| Compound | Space group | Method | Mean Bader basin volume (W) [Å³] | Mean Bader basin volume (Pd) [Å³] | Mean Bader basin volume (Pt) [Å³] |
|---|---|---|---|---|---|
| WPd2Pt3 | P2/m | r²SCAN | 13.0 | 14.2 | 16.5 |